Bi8Rh5 [C2/m, No. 12], (100) slab
functional: r2SCAN+rVV10
vacuum work function: 4.09 eV

Sb3Te2S [P-3m1, No. 164]
functional: r2SCAN+rVV10
volume per atom: 30.3 A^3/atom

Ca5Sn2As6 [Pbam]
functional: r2SCAN+rVV10
bulk modulus B0: 49 GPa

AlGaAs2O8 [P-31m, No. 162]
functional: r2SCAN+rVV10
volume per atom: 9.2 A^3/atom

Ni17Co16Lu15 [F-43m, No. 216]
functional: r2SCAN
crystallographic density Dx: 10.97 g/cm³
energy relative to the most stable decomposition products: 59 meV/atom
E_coh: 4.86 eV atom⁻¹
electronic density of states at the Fermi level N(EF): 0.78 per eV per atom

MgHgIn4Se8 [Pm]
functional: HSE06
calculated Eg^dir: 0.80 eV
bandgap calculated with spin–orbit coupling (SOC): 0.73 eV

Mg2RhBeB5 [Pbam]
functional: r2SCAN
crystallographic density Dx: 4.05 g/cm³
energy relative to the most stable decomposition products: 128 meV/atom
E_coh: 5.03 eV atom⁻¹
electronic density of states at the Fermi level N(EF): 0.15 per eV per atom

SnSe2 [P42/nmc]
functional: r2SCAN+rVV10
bulk modulus B0: 28 GPa